{"compound": "reaction Ru(PhEt)(chd)* → Ru(chd)* + PhEt* on Ru(0001) precovered with 7.5 O per nm²", "system": "1.59 nm² cell, PhEt: ethylbenzene, chd: 1,3-cyclohexadiene", "method": "harmonic transition-state theory on r2SCAN+rVV10//rev-vdW-DF2", "remark": "the same calculation in rev-vdW-DF2 missed its lab check on clean surfaces' barriers; may be too fast, as any rise to the separated fragments isn't counted", "log10(k_1/s⁻¹), forward step, T = 200 °C": -5.4, "log10(k_1/s⁻¹), forward step, T = 300 °C": -1.9, "log10(k_1/s⁻¹), forward step, T = 400 °C": 0.5}